Calculated properties

Al$_2$Cu$_2$AgPt$_3$ (space group Pmmm) | rMGGAC | density of states within about 0.2 eV of the Fermi level 0.226 states/eV per atom
Sn$_3$CoBa (space group I4mm), shear strain of +3.6% between the [110] and [001] directions | PBEsol+SOC | density of states within about 0.2 eV of the Fermi level 0.532 states/eV per atom
Ni$_2$PtCu$_5$ (space group I4/mmm) | vdW-DF3-opt1 | density of states within about 0.2 eV of the Fermi level 0.764 states/eV per atom
Ge$_3$SSe$_2$Te$_3$ (space group P3m1) | hybrid DFT (HSE06) | density of states within about 0.2 eV of the Fermi level 0.373 states/eV per atom